Calculated properties

Compound, System, Method, Remark, Result
InGaZnO4 (amorphous), "Ga atom (bonded to 4 O; 3.24 Å from the defect) at an O vacancy holding one H (charge -1; as H on metal; the missing O was bonded to 2 Ga and 1 Zn; nearest metals Zn at 1.6 Å, Ga at 1.8 Å, Ga at 1.9 Å, Zn at 3.2 Å and In at 3.3 Å)", r²SCAN, "such values missed their lab check; a learned potential made the glass; it may ionize in a larger cell; metals trap two of the electrons, and in HSE06 such forms are almost never as stable as charge +1", C_Q(⁷¹Ga) 19.9 MHz; electric field gradient asymmetry parameter 0.24
a-InGaZnO (In:Ga:Zn = 2:1:1), "Ga atom (bonded to 5 O at 1.86 to 2.33 Å), defect-free, melt-quenched sample 6", r²SCAN, such values missed their lab check; a learned potential made the glass, C_Q(⁷¹Ga) 23.8 MHz; electric field gradient asymmetry parameter 0.32
amorphous Ga-Zn oxide (Ga:Zn = 1:1), "Ga atom (bonded to 4 O at 1.81 to 1.96 Å), defect-free, quenched sample 1", HSE06 on r2SCAN geometries, such values missed their lab check; a learned potential made the glass, C_Q(⁷¹Ga) 25.6 MHz
Ga2O3 (amorphous), "Ga atom (bonded to 4 O; to 5 O without the defect; 2.45 Å from the defect) at an O vacancy holding one H (charge -1; as H on metal; the missing O was bonded to 3 Ga; nearest metals Ga at 1.6 Å, Ga at 1.9 Å, Ga at 2.4 Å, Ga at 3.2 Å and Ga at 3.5 Å)", HSE06 on r2SCAN geometries, "such values missed their lab check; a learned potential made the glass; metals trap two of the electrons, and in HSE06 such forms are almost never as stable as charge +1", C_Q(⁷¹Ga) 28.3 MHz
amorphous indium-gallium oxide (1:2 In:Ga), "Ga atom (bonded to 5 O; 3.54 Å from the defect) at an O vacancy holding two H (charge +2; as one H on metal and a hydroxyl; the missing O was bonded to 1 In and 2 Ga; nearest metals Ga at 1.8 Å, In at 2.1 Å, Ga at 2.2 Å, In at 3.3 Å and Ga at 3.6 Å)", r²SCAN, such values missed their lab check; a learned potential made the glass; the structure isn't a minimum in HSE06, C_Q(⁷¹Ga) 14.3 MHz; electric field gradient asymmetry parameter 0.55
amorphous indium-gallium oxide (1:5 In:Ga), "Ga atom (bonded to 4 O at 1.82 to 1.85 Å) (the lower in coupling of 2 such), defect-free, melt-quenched sample 2", r²SCAN, such values missed their lab check; a learned potential made the glass, C_Q(⁷¹Ga) -9.4 MHz; electric field gradient asymmetry parameter 0.70
a-InGaZnO (In:Ga:Zn = 2:2:1), "Ga atom (bonded to 5 O at 1.88 to 1.98 Å), defect-free, melt-quenched sample 3", HSE06 on r2SCAN geometries, such values missed their lab check; a learned potential made the glass, C_Q(⁷¹Ga) -8.3 MHz
a-InGaZnO (In:Ga:Zn = 1:3:6), "Ga atom (bonded to 4 O at 1.79 to 1.91 Å), defect-free, melt-quenched sample 3", LAK on r2SCAN geometries, such values missed their lab check; a learned potential made the glass, C_Q(⁷¹Ga) -18.4 MHz
a-InGaZnO (In:Ga:Zn = 1:3:2), "Ga atom (bonded to 4 O; 3.81 Å from the defect) at interstitial H (charge -1; as H on metal; nearest metals Ga at 1.6 Å, Ga at 2.5 Å, Zn at 2.8 Å, Zn at 2.9 Å and Zn at 3.4 Å)", r²SCAN, such values missed their lab check; a learned potential made the glass; usually not the lowest form at this charge; includes a lasting rearrangement of the glass, C_Q(⁷¹Ga) -14.2 MHz; electric field gradient asymmetry parameter 0.86
a-InGaZnO (In:Ga:Zn = 3:1:2), "Ga atom (bonded to 4 O; 3.80 Å from the defect) at an O vacancy holding two H (charge 0; as two H on metals; the missing O was bonded to 1 In, 1 Ga and 2 Zn; nearest metals Zn at 1.9 Å, Ga at 1.9 Å, Zn at 2.2 Å, In at 2.8 Å and Ga at 3.4 Å)", HSE06 on r2SCAN geometries, such values missed their lab check; a learned potential made the glass, C_Q(⁷¹Ga) 11.5 MHz
a-InGaZnO (In:Ga:Zn = 1:2:1), "Ga atom (bonded to 5 O at 1.85 to 2.04 Å) (the higher in coupling of 2 such), defect-free, melt-quenched sample 2", HSE06 on r2SCAN geometries, such values missed their lab check; a learned potential made the glass, C_Q(⁷¹Ga) 13.7 MHz
amorphous gallium-zinc oxide (5:1 Ga:Zn), "Ga atom (bonded to 4 O; 2.49 Å from the defect) at an O vacancy (charge 0; the missing O was bonded to 3 Ga; nearest metals Ga at 1.5 Å, Ga at 1.9 Å, Ga at 2.5 Å, Ga at 3.1 Å and Ga at 3.5 Å)", r²SCAN, such values missed their lab check; a learned potential made the glass, C_Q(⁷¹Ga) -25.4 MHz; electric field gradient asymmetry parameter 0.46